## intermetallic CuGa4Al (I4/mcm, no. 140)
r2SCAN results
N(E) within ~0.4 eV of EF: 0.301 states/eV per atom

## MgY3Ag4 (P4/mmm), Sr substituting for Y (site 3 of 3), 1 in 12
MS-PBEl results
remark: doubtful: it includes the strain energy of another functional's geometry
energy of substitution: 0.69 eV

## calcium aluminum oxide Ca3Al2O6 (I4/mmm, no. 139), (101) surface, 3.6 Å thick film
r2SCAN+D4 results
VBM depth below vacuum: 5.73 eV

## intermetallic Sc4Co3Zn (P4/mmm, no. 123), substitutional silver impurity at the zinc site, site fraction 1/4
PBEsol results
remark: doubtful
net spin magnetization integrated over the cell: 1.059 μ_B

## niobium sulfide Nb3S (Pm-3n, no. 223)
HSE06 results
N(E) within ~0.4 eV of EF: 0.440 states/eV per atom

## intermetallic CaMgPt2Al2(10-10) slab (P-3m1, no. 164), 3.8 Å thick film
LDA results
vacuum work function: 4.51 eV

## intermetallic Ni3In (P63/mmc, no. 194), substitutional platinum impurity at the nickel site, site fraction 1/18
r2SCAN+rVV10 results
N(E) within ~0.4 eV of EF: 0.810 states/eV per atom
spin polarization near the Fermi level: -43.62 %
maximum site-projected spin moment: 0.388 μ_B

## ordered Hf0.25Zr0.75S2, isolated sheet
HSE06 results
computed largest Eg near the Fermi energy: 2.013 eV
computed energy gap between occupied and unoccupied states: 2.013 eV

## ordered Sn0.25Ge0.75 (R3m, no. 160), neutral germanium vacancy (site 3 of 6), 32-atom supercell, Ge-rich conditions
PET-OMat-S (machine-learned potential) results
defect formation enthalpy ΔHf: 2.23 eV

## intermetallic MnCuGa(11-20) slab (P-6m2, no. 187), 6.1 Å thick film
PBEsol results
mean NN distance: 2.480 Å
film thickness measured between the outermost atomic centers: 4.467 Å
closest atom–atom distance: 2.383 Å

## lanthanum ruthenium zinc carbide LaRu2Zn2C (P4/mmm, no. 123)
r2SCAN results
N(E) within ~0.4 eV of EF: 0.452 states/eV per atom

## beryllium mercury zinc sulfide BeHgZnS3 (Imm2, no. 44), (100) surface, 5.6 Å thick film
HSE06 results
surface energy σ: 0.42 J/m²

## magnesium copper zinc selenide MgCuZn2Se4 (I-42m, no. 121), (100) surface, 14.0 Å thick film
HSE06 results
computed band gap: 0.00 eV

## K2SnSeTe (P21/m)
PBEsol results
formation energy: -0.82 eV per atom

## IrPd3Ge2Si2 (Pm, no. 6), substitutional arsenic impurity at the germanium site (site 2 of 2), As doping level: 25%
r2SCAN results
N(E) within ~0.4 eV of EF: 0.267 states/eV per atom

## intermetallic IrRhAl4, (010) slab, around 7 Å in thickness, indices relative to the ordered structure's axes, outermost Al exchanged for Ni
r2SCAN results
N(E) within ~0.2 eV of EF: 0.664 states/eV per atom
spin polarization near the Fermi level: -44.03 %
maximum site-projected spin moment: 0.660 μ_B

## MgCdZn2O4 (I-4m2), (100) surface, 8.8 Å film
HSE06 results
mean NN distance: 2.096 Å
film thickness measured between the outermost atomic centers: 6.985 Å
closest atom–atom distance: 2.023 Å

## CuAgCdSiTe4 (C2, no. 5)
PBEsol results
atomic volume: 28.9 Å³/atom

## intermetallic Sr2PdAuIn4 (Amm2, no. 38)
BEEF-vdW results
computed band gap: 0.00 eV

## NbW4Mo (C2/m)
r2SCAN results
atomic volume: 16.1 Å³/atom

## gold silver germanide Au6Ag2Ge (Cmmm, no. 65), neutral gold-on-silver antisite, supercell size: 27 atoms
PBEsol results
remark: doubtful: the cells may differ in a second way, such as a distortion that only some of them made, so their differences needn't come from the stated change
N(E) within ~0.4 eV of EF: 0.308 states/eV per atom

## barium gold selenide Ba2AuSe (Cmcm, no. 63), substitutional chlorine impurity at the selenium site, site fraction 1/8
HSE06 results
N(E) within ~0.4 eV of EF: 0.556 states/eV per atom

## ZrSi2O6 (C2/c, no. 15)
r2SCAN+rVV10 results
remark: doubtful
hole eff. mass (directional harmonic avg.): 2.565 m_e

## intermetallic RhPt3 (R-3m, no. 166)
SevenNet-l3i5 (machine-learned potential) results
formation energy: 0.00 eV per atom

## palladium platinum silver oxide PdPtAg2O4 (P2/m, no. 10)
r2SCAN results
atomic volume: 13.4 Å³/atom

## Fe3Sn2Ge (P6/mmm)
r2SCAN results
remark: not the ground state
N(E) within ~0.4 eV of EF: 0.533 states/eV per atom
spin polarization near the Fermi level: -8.70 %
maximum site-projected spin moment: 2.546 μ_B

## manganese germanide Mn2Ge, (10-10) slab, thickness t ≈ 14 Å
BLYP results
magnetic moment per atom: 1.54 μB/atom

## La4GeSb (P21/m, no. 11)
r2SCAN+SOC results
N(E) within ~0.4 eV of EF: 1.060 states/eV per atom

## intermetallic Sc3RuPt2 (P-3m1, no. 164)
PBEsol results
N(E) within ~0.2 eV of EF: 0.607 states/eV per atom

## vanadium titanium tantalum oxide VTiTaO6 (P42nm, no. 102), neutral oxygen self-interstitial, supercell size: 36 atoms
r2SCAN+D3(BJ) results
net spin magnetization integrated over the cell: 6 μ_B
maximum site-projected spin moment: 1.205 μ_B

## AlB3PSb3 (Pm, no. 6)
r2SCAN results
N(E) within ~0.4 eV of EF: 0.185 states/eV per atom

## B20 NiSi (P213, no. 198)
r2SCAN results
N(E) within ~0.4 eV of EF: 0.320 states/eV per atom